Computed values

a free-standing (01-11) film of 6 cation layers cut from hexagonal (P-3m1) La2O3, indexed on a 3.9 × 3.9 × 6.1 Å cell, 2×1 cell, with 5 H2O taken up on each face per 55 Å² cell
functional: one-shot HSE06 on r2SCAN+rVV10 orbitals and geometries
remark: not checked against measurements
energy relative to the bulk hexagonal (P-3m1) phase and free H2O at 0 K: -186.4 meV per cation